Within PBEsol on HSE06 geometries, Al on the N site (Al_N) in w-aluminium nitride (charge 0, spin 1, about C3v symmetry, nucleus: Al with 3 N at 1.86 to 1.87 Å and 1 Al at 2.32 Å, 2.32 Å from the atom with the most spin, mean of 3 alike) is found to have a ²⁷Al quadrupolar coupling constant of 5.55 MHz and a Voronoi spin population of the atom of 0.207 electrons. A defect pair of Si at the Al position and an Al vacancy (Si_Al–V_Al) in alpha-aluminium oxide in R3̄c (charge 0, spin 1, about C1 symmetry, nucleus: Al with 6 O at 1.82 to 1.99 Å, 1.94 Å from the atom with the most spin) was studied in PBEsol on HSE06 geometries, where its ²⁷Al quadrupolar coupling constant equals 3.58 MHz and its Voronoi spin population of the atom equals -0.003 electrons.